formula & symmetry & theory & remark & energy of mixing ΔE_mix (reference states: ScAg and MgAg, both in space group Pm3̄m) [meV per atom] \\
\hline
intermetallic MgScAg₂ & #123 & DFT (PBE) & - & 46.19 \\
intermetallic MgSc₃Ag₄ & #229 & revTPSS & doubtful: it includes the strain energy of another functional's geometry & 24.76 \\